Calculated properties

We ran time-dependent r2SCAN on orthorhombic PtSi [Pnma] and found that its main peak position of the TDDFT energy-loss function is 22.7 eV.

We ran time-dependent r2SCAN on intermetallic Ru3Be [P4/mmm, no. 123] and found that its main peak position of the TDDFT energy-loss function is 29.2 eV.

When Li2PbSiS4 [I-42m, no. 121] is calculated with time-dependent r2SCAN, the main peak position of the TDDFT energy-loss function is 17.6 eV.

We ran time-dependent LDA on intermetallic Zr2Re6Pt [Immm, no. 71] and found that its main peak position of the TDDFT energy-loss function is 25.7 eV.

We ran time-dependent r2SCAN on BaSiS3 [P63/mmc] and found that its main peak position of the TDDFT energy-loss function is 23.9 eV.

When intermetallic Sr2Pd2Ag [Immm, no. 71] is calculated with time-dependent LDA, the main peak position of the TDDFT energy-loss function is 30.6 eV.

When the lithium aluminum chloride Li3AlCl6 [R3, no. 146] is calculated with time-dependent LDA, the main peak position of the TDDFT energy-loss function is 20.9 eV.

We ran time-dependent r2SCAN on the ruthenium osmium beryllium oxide RuOsBeO [P3m1, no. 156] and found that its main peak position of the TDDFT energy-loss function is 30.3 eV.